First-principles data

We ran r²SCAN on aluminum substituting for a threefold-coordinated silicon atom bonded to three nitrogen atoms close to the interface of SiO$_2$ on Si$_3$N$_4$ (2.0 Å into the amorphous Si3N4 from interface 1) (remark: one site in one model; the glass itself may hold the carrier; the same calculation in HSE06 missed its lab check) and found that its (-1/-3) charge transition level above the VBM of amorphous Si$_3$N$_4$ is 3.53 eV.